formula; space group; method; result
ordered Mg₀.₇₅Zn₀.₂₅S₀.₅Se₀.₅; No. 160; LDA; atomic volume 23.1 Å³ per atom
InPdCuLa; No. 160; LDA; "density of electronic states g(E) within roughly 0.2 eV on either side of the Fermi level 0.731 states/eV per atom; Fermi velocity averaged over the Fermi surface 4.363 10⁵ m/s"
Ga₃PtY₂; No. 8; r²SCAN; density of electronic states g(E) within roughly 0.2 eV on either side of the Fermi level 0.405 states/eV per atom
W₅Ta₃; No. 123; LDA; density of electronic states g(E) within roughly 0.2 eV on either side of the Fermi level 0.453 states/eV per atom